Calculated properties

| Crystal | Symmetry | Case | Method | Result | lab value |
|---|---|---|---|---|---|
| zirconium monophosphide | R3m | S substitutional on P (site 2 of 2), 1 in 14 | DFT-r2SCAN | lattice parameter a 3.675 angstrom; length of lattice vector c 19.14 angstrom; average bond length at the dopant site (6 nearest neighbors) 2.603 angstrom; relative variation of the volume per atom -0.307 % | - |
| Fe2Co | Fmmm | - | DFT-PBEsol | lattice parameter a 2.787 angstrom; lattice constant b 3.970 angstrom; length of lattice vector c 11.88 angstrom; density 8.625 g cm⁻³; average nearest-neighbour interatomic distance 2.413 angstrom; shortest interatomic contact 2.413 angstrom | - |
| Al3N2P | I-4m2 | Se substitutional on P, 1 in 9 | DFT-r2SCAN | lattice parameter a 3.366 angstrom; length of lattice vector c 14.02 angstrom; average bond length at the dopant site (4 nearest neighbors) 2.379 angstrom; relative variation of the volume per atom 0.484 % | - |
| cubic barium stannate | Pm-3m | Cr substitutional on Sn, 1 in 8 | DFT-r2SCAN | lattice parameter a 4.107 angstrom; average bond length at the dopant site (6 nearest neighbors) 1.980 angstrom; relative variation of the volume per atom -1.745 % | - |
| CuAu-ordered copper indium sulfide | P-4m2 | Cr substitutional on In, 1 in 8 | DFT-r2SCAN | lattice parameter a 3.893 angstrom; length of lattice vector c 5.507 angstrom; average bond length at the dopant site (4 nearest neighbors) 2.340 angstrom; relative variation of the volume per atom -1.661 % | - |
| Ba3PtO4 | I4/mmm | - | DFT-r2SCAN | lattice parameter a 6.404 angstrom; length of lattice vector c 7.106 angstrom | - |
| Y4CuSeS2 | P2/m | Ta substitutional on Y (next to 2 Cu, 3 S and 1 Se), 1 in 16 | DFT-r2SCAN | lattice parameter a 6.918 angstrom; lattice constant b 3.883 angstrom; length of lattice vector c 6.900 angstrom; average bond length at the dopant site (6 nearest neighbors) 2.647 angstrom; relative variation of the volume per atom -1.869 % | - |
| magnesium polonide | F-43m | - | DFT-HSE06 | lattice parameter a 6.653 angstrom; density 5.261 g cm⁻³; average nearest-neighbour interatomic distance 2.881 angstrom; average distance d_avg from Mg to the 4 nearest atoms 2.881 angstrom | MgPo (NiAs type, P63/mmc): density 6.7 g/cm³ (calculated from lattice parameters) |